First-principles data

1. monoclinic SnTiNb2S8 (No. 5), two-dimensional structure, 1-layer slab: r2SCAN+D3(BJ) cleavage energy 0.4 J/m2
2. trigonal BSe (No. 164), two-dimensional structure, 1-layer slab: rVV10 cleavage energy 0.3 J/m2